DFT results

BaAg6Sn2 (R-3m) | r2SCAN+rVV10 | net magnetization 0.00 μB/atom
MnFe3Ga2 (Cmmm, orthorhombic) | r²SCAN | net magnetization 1.79 μB/atom
rhombohedral bismuth iron oxide (R3c, rhombohedral) | r²SCAN | net magnetization 0.00 μB/atom; vs measured: BiFeO3 (perovskite): saturation moment per atom = 0.01 μB (in a saturating field, 5 K, weak ferromagnetism of canted antiferromagnet, epitaxial film, SQUID magnetometry)
Ag16InGa7Al8S32 (I-4) | r2SCANh | net magnetization 0.00 μB/atom
Zn4OF6 (P4_2/nmc, tetragonal) | r²SCAN | net magnetization 0.00 μB/atom
Ba(BrO3)2 (barium bromate) (Fdd2, orthorhombic) | HSE | net magnetization 0.00 μB/atom
Ag2ZnIn2S5 (Cm, monoclinic) | HSE | net magnetization 0.00 μB/atom
Y9Ga5S21 (R3, rhombohedral) | r²SCAN | net magnetization 0.00 μB/atom
Ni3Bi2Se2 (R-3m, rhombohedral) | r2SCAN+rVV10 | net magnetization 0.00 μB/atom
BaSr7Cr8O32 (P1, triclinic) | r²SCAN | net magnetization 0.00 μB/atom
CoF2 (cobaltous fluoride) (P4_2/mnm, tetragonal) | r²SCAN | net magnetization 0.00 μB/atom
Ca4AgIn12 (Im-3m, cubic) | r²SCAN | net magnetization 0.00 μB/atom
ScIn2Se4 (R-3m, rhombohedral) | rev-vdW-DF2 | net magnetization 0.00 μB/atom
Ho3Zr2Sb3 (P6_3/mcm, hexagonal) | r2SCAN+rVV10 (remark: 4f moments left out) | net magnetization 0.00 μB/atom
Tl8Sn8SbP7S32 (P1) | HSEsol | net magnetization 0.00 μB/atom
Sr2TiPt7P3 (I-4m2, tetragonal) | r²SCAN | net magnetization 0.00 μB/atom